formula; symmetry; case; method; result
Sc2NiAl4Si2; -; film, in (001) orientation,, slab thickness of about 9 Å, indexed in the ordered cell, Sc atoms nearest the surface replaced with Lu; DFT-r2SCAN; electronic density of states near the Fermi level (within about 0.2 eV) 0.541 states/eV per atom
V2Mo; I4/mmm, no. 139; -; DFT-r2SCAN; "electronic density of states near the Fermi level (within about 0.2 eV) 1.179 states/eV per atom; average band velocity magnitude at EF 4.011 10⁵ m/s"
(010)-oriented ZrCoGa2 surface; Cmcm, no. 63; film thickness 9.4 Å; DFT-PBEsol; electronic density of states near the Fermi level (within about 0.2 eV) 0.768 states/eV per atom
Ta2NbRu2Cu; -; film, in (110) orientation,, slab thickness of about 8 Å; DFT (LDA); electronic density of states near the Fermi level (within about 0.2 eV) 0.674 states/eV per atom
orthorhombic PtSi; -; -; HISS; electronic density of states near the Fermi level (within about 0.2 eV) 0.171 states/eV per atom
(110)-oriented LaYInGa surface; F-43m, no. 216; film thickness 7.9 Å; DFT-r2SCAN; electronic density of states near the Fermi level (within about 0.2 eV) 1.118 states/eV per atom
(101)-oriented MoPt surface; P4/mmm, no. 123; film thickness 6.8 Å; DFT (LDA); electronic density of states near the Fermi level (within about 0.2 eV) 1.163 states/eV per atom
(11-20)-oriented Pt2Al3 surface; P-3m1, no. 164; film thickness 8.4 Å; DFT-PBEsol; electronic density of states near the Fermi level (within about 0.2 eV) 0.279 states/eV per atom